Simulation summary

| compound | space group | system | theory | calculated VBM–CBM gap [eV] |
|---|---|---|---|---|
| PdNiGe2 | Pmm2 | - | DFT-LDA | 0.0 |
| MoP | - | (10-10) thin film, about 14 Å thick, with As for the outermost P | r2SCAN meta-GGA | 0.0 |